{"compound": "intermetallic La3Mg", "space_group": "No. 139", "method": "DFT-r2SCAN", "La 5d orbital occupancy per atom": 2.5, "normalized first moment of the occupied La 5d projected density of states about EF [eV]": -0.83, "La 4f orbital occupancy per atom": 0.1, "normalized first moment of the occupied La 4f projected density of states about EF [eV]": -0.56}
{"compound": "barium bismuth aluminum sulfide (Ba2BiAlS5)", "space_group": "No. 36", "method": "r2SCAN+rVV10", "Ba 5p orbital occupancy per atom": 6.0, "centroid of the occupied Ba 5p PDOS (E_VBM = 0) [eV]": -11.86, "Bi 6s orbital occupancy per atom": 1.9, "centroid of the occupied Bi 6s PDOS (E_VBM = 0) [eV]": -9.54, "Bi 6p orbital occupancy per atom": 2.2, "Al 3p orbital occupancy per atom": 1.7}
{"compound": "C2H12Cl4N6Zn", "space_group": "No. 2", "method": "r2SCAN+rVV10", "Zn 3d orbital occupancy per atom": 10, "centroid of the occupied Zn 3d PDOS (E_VBM = 0) [eV]": -4.74, "C 2p orbital occupancy per atom": 1.8, "centroid of the occupied C 2p PDOS (E_VBM = 0) [eV]": -6.16, "N 2p orbital occupancy per atom": 4.2, "centroid of the occupied N 2p PDOS (E_VBM = 0) [eV]": -5.02}
{"compound": "Pb2Cu(BO3)2", "space_group": "No. 14", "method": "r2SCAN+U", "Pb 6s orbital occupancy per atom": 1.9, "centroid of the occupied Pb 6s PDOS (E_VBM = 0) [eV]": -5.41, "Pb 6p orbital occupancy per atom": 0.9, "centroid of the occupied Pb 6p PDOS (E_VBM = 0) [eV]": -3.20, "Cu 3d orbital occupancy per atom": 9.2, "centroid of the occupied Cu 3d PDOS (E_VBM = 0) [eV]": -3.60}
{"compound": "strontium platinum aluminum boride (Sr2Pt6AlB)", "space_group": "No. 166", "method": "DFT-r2SCAN", "Pt 5d orbital occupancy per atom": 9.1, "normalized first moment of the occupied Pt 5d projected density of states about EF [eV]": -3.04, "Al 3p orbital occupancy per atom": 2.3, "normalized first moment of the occupied Al 3p projected density of states about EF [eV]": -3.31, "B 2p orbital occupancy per atom": 2.7, "normalized first moment of the occupied B 2p projected density of states about EF [eV]": -4.93}
{"compound": "Bi6GaNb3O18", "space_group": "P1", "method": "DFT-r2SCAN", "Ga 4p orbital occupancy per atom": 0.7, "centroid of the occupied Ga 4p PDOS (E_VBM = 0) [eV]": -3.82, "Nb 4d orbital occupancy per atom": 2.5, "centroid of the occupied Nb 4d PDOS (E_VBM = 0) [eV]": -3.83, "O 2p orbital occupancy per atom": 4.9, "centroid of the occupied O 2p PDOS (E_VBM = 0) [eV]": -2.44}
{"compound": "intermetallic Sr5Sn4", "space_group": "No. 12", "method": "DFT-r2SCAN", "Sn 5s orbital occupancy per atom": 1.6, "normalized first moment of the occupied Sn 5s projected density of states about EF [eV]": -7.25, "Sn 5p orbital occupancy per atom": 3.8, "normalized first moment of the occupied Sn 5p projected density of states about EF [eV]": -1.90}
{"compound": "C10H14Cl2N8O3", "space_group": "No. 2", "method": "r2SCAN+rVV10", "N 2p orbital occupancy per atom": 3.8, "centroid of the occupied N 2p PDOS (E_VBM = 0) [eV]": -4.68, "Cl 3p orbital occupancy per atom": 5.0, "centroid of the occupied Cl 3p PDOS (E_VBM = 0) [eV]": -3.09}
{"compound": "intermetallic Ba3ZnGa2", "space_group": "No. 65", "method": "DFT-r2SCAN", "Ga 4p orbital occupancy per atom": 2.7, "normalized first moment of the occupied Ga 4p projected density of states about EF [eV]": -0.96}
{"compound": "D03 Fe3Ge", "method": "DFT-r2SCAN", "Fe 3d orbital occupancy per atom": 6.8, "normalized first moment of the occupied Fe 3d projected density of states about EF [eV]": -2.55, "Ge 4s orbital occupancy per atom": 1.4, "normalized first moment of the occupied Ge 4s projected density of states about EF [eV]": -10.19, "Ge 4p orbital occupancy per atom": 3.3, "normalized first moment of the occupied Ge 4p projected density of states about EF [eV]": -4.70}
{"compound": "gold tin telluride (AuSn5Te4)", "space_group": "No. 139", "method": "r2SCAN+rVV10", "Au 5d orbital occupancy per atom": 9.7, "normalized first moment of the occupied Au 5d projected density of states about EF [eV]": -4.59, "Sn 5s orbital occupancy per atom": 1.8, "normalized first moment of the occupied Sn 5s projected density of states about EF [eV]": -6.58, "Sn 5p orbital occupancy per atom": 2.1, "Te 5s orbital occupancy per atom": 1.8}
{"compound": "intermetallic Er4Co3Ga16", "space_group": "No. 123", "method": "DFT-r2SCAN", "Ga 4p orbital occupancy per atom": 2.1, "normalized first moment of the occupied Ga 4p projected density of states about EF [eV]": -3.64}
{"compound": "AcCrO4Cl", "space_group": "C2/m", "method": "DFT-r2SCAN", "Cl 3p orbital occupancy per atom": 5.4, "centroid of the occupied Cl 3p PDOS (E_VBM = 0) [eV]": -0.78, "O 2p orbital occupancy per atom": 4.6, "centroid of the occupied O 2p PDOS (E_VBM = 0) [eV]": -2.77}
{"compound": "potassium sodium indium iodide (K2NaIn3I6)", "space_group": "No. 12", "method": "r2SCAN+rVV10", "K 3p orbital occupancy per atom": 6.0, "centroid of the occupied K 3p PDOS (E_VBM = 0) [eV]": -13.53, "In 5s orbital occupancy per atom": 2.0, "centroid of the occupied In 5s PDOS (E_VBM = 0) [eV]": -2.75, "In 5p orbital occupancy per atom": 1.0, "I 5p orbital occupancy per atom": 5.5}
{"compound": "half-Heusler TaRuSb", "method": "DFT-r2SCAN", "Sb 5p orbital occupancy per atom": 3.5, "centroid of the occupied Sb 5p PDOS (E_VBM = 0) [eV]": -3.68}
{"compound": "intermetallic Hf2MnRh", "space_group": "No. 123", "method": "DFT-r2SCAN", "Hf 5d orbital occupancy per atom": 3.0, "normalized first moment of the occupied Hf 5d projected density of states about EF [eV]": -2.52, "Mn 3d orbital occupancy per atom": 6.0, "normalized first moment of the occupied Mn 3d projected density of states about EF [eV]": -1.09, "Rh 4d orbital occupancy per atom": 8.2, "normalized first moment of the occupied Rh 4d projected density of states about EF [eV]": -3.52}
{"compound": "AlPO4", "space_group": "P-1", "method": "DFT-r2SCAN", "Al 3p orbital occupancy per atom": 0.7, "centroid of the occupied Al 3p PDOS (E_VBM = 0) [eV]": -4.33, "P 3p orbital occupancy per atom": 1.1, "centroid of the occupied P 3p PDOS (E_VBM = 0) [eV]": -5.15, "O 2p orbital occupancy per atom": 5.1, "centroid of the occupied O 2p PDOS (E_VBM = 0) [eV]": -2.67}
{"compound": "CeYH2Br4", "space_group": "No. 187", "method": "r2SCAN+rVV10", "Ce 5d orbital occupancy per atom": 1.8, "Ce 4f orbital occupancy per atom": 1.2, "centroid of the occupied Ce 4f PDOS (E_VBM = 0) [eV]": -0.34, "Y 4d orbital occupancy per atom": 1.8, "H 1s orbital occupancy per atom": 1.2, "centroid of the occupied H 1s PDOS (E_VBM = 0) [eV]": -3.77}
{"compound": "Sr2Mn3As2O2", "space_group": "I4/mmm", "method": "DFT-r2SCAN", "Mn 3d orbital occupancy per atom": 5.4, "normalized first moment of the occupied Mn 3d projected density of states about EF [eV]": -3.92, "As 4s orbital occupancy per atom": 1.7, "normalized first moment of the occupied As 4s projected density of states about EF [eV]": -11.95, "As 4p orbital occupancy per atom": 4.5, "normalized first moment of the occupied As 4p projected density of states about EF [eV]": -3.81}
{"compound": "barium gallium oxide (Ba6Ga3O)", "space_group": "No. 4", "method": "DFT-r2SCAN", "O 2p orbital occupancy per atom": 5.2, "normalized first moment of the occupied O 2p projected density of states about EF [eV]": -3.76}
{"compound": "YHf2NiCu2Al3", "space_group": "Amm2", "method": "DFT-r2SCAN", "Y 4d orbital occupancy per atom": 2.3, "normalized first moment of the occupied Y 4d projected density of states about EF [eV]": -2.15, "Hf 5d orbital occupancy per atom": 3.1, "normalized first moment of the occupied Hf 5d projected density of states about EF [eV]": -2.02, "Ni 3d orbital occupancy per atom": 8.9, "normalized first moment of the occupied Ni 3d projected density of states about EF [eV]": -2.28}
{"compound": "Bi2SeS2", "space_group": "No. 71", "method": "r2SCAN+rVV10", "Bi 6s orbital occupancy per atom": 2.0, "centroid of the occupied Bi 6s PDOS (E_VBM = 0) [eV]": -10.23, "Bi 6p orbital occupancy per atom": 2.2, "Se 4p orbital occupancy per atom": 4.7, "centroid of the occupied Se 4p PDOS (E_VBM = 0) [eV]": -1.75, "S 3p orbital occupancy per atom": 4.7}
{"compound": "C10H8CdClN3S", "space_group": "No. 2", "method": "r2SCAN+rVV10", "Cd 4d orbital occupancy per atom": 10, "centroid of the occupied Cd 4d PDOS (E_VBM = 0) [eV]": -6.65, "C 2p orbital occupancy per atom": 2.7, "centroid of the occupied C 2p PDOS (E_VBM = 0) [eV]": -4.71, "N 2p orbital occupancy per atom": 3.8, "centroid of the occupied N 2p PDOS (E_VBM = 0) [eV]": -4.20}
{"compound": "rubidium protactinium neptunium sulfide (Rb4PaNp3S8)", "space_group": "No. 166", "method": "r2SCAN+rVV10", "Np 5f orbital occupancy per atom": 4.2, "normalized first moment of the occupied Np 5f projected density of states about EF [eV]": -1.27, "S 3p orbital occupancy per atom": 4.7, "normalized first moment of the occupied S 3p projected density of states about EF [eV]": -4.01}